{"formula": "rhombohedral PrBr2", "sg": "#160", "xc": "r²SCAN+rVV10", "total magnetic moment without the 4f contribution [μB per formula unit]": 1, "non-4f contribution to the magnetisation [T]": 0.12}
{"formula": "TbCd", "sg": "Pm-3m", "xc": "r²SCAN", "total magnetic moment without the 4f contribution [μB per formula unit]": 0.11, "non-4f contribution to the magnetisation [T]": 0.023, "P(E_F) in % without 4f magnetic moments": 18}
{"formula": "perovskite TbCrO3", "xc": "r²SCAN+U", "total magnetic moment without the 4f contribution [μB per formula unit]": 0.00}
{"formula": "monoclinic Ba3ErNp2O9", "sg": "#8", "xc": "r²SCAN", "total magnetic moment without the 4f contribution [μB per formula unit]": 0.00}
{"formula": "orthorhombic TmCrB4", "sg": "#55", "xc": "r²SCAN", "total magnetic moment without the 4f contribution [μB per formula unit]": 0.00}
{"formula": "monoclinic BaTmFe4O7", "sg": "#4", "xc": "r²SCAN+U", "total magnetic moment without the 4f contribution [μB per formula unit]": 1, "non-4f contribution to the magnetisation [T]": 0.066}
{"formula": "trigonal Pr4Mn2As5", "sg": "#164", "xc": "r²SCAN", "total magnetic moment without the 4f contribution [μB per formula unit]": 0.00}
{"formula": "ErMn2", "sg": "Cmcm", "xc": "r²SCAN", "total magnetic moment without the 4f contribution [μB per formula unit]": 0.00}